[Cd(HO₂)₃(H₂O)₂]⁻(aq), distorted trigonal bipyramidal, singlet, ligand bound by 3 O, protonated at O ×3; ligand, in any protonation state: peroxide by B3LYP-D4/C-PCM with no outer waters -> shortest bond length from Cd to the ligand's O 2.218 Å, longest bond length from Cd to the ligand's O 2.245 Å, shortest bond length from Cd to water 2.407 Å, longest bond length from Cd to water 2.494 Å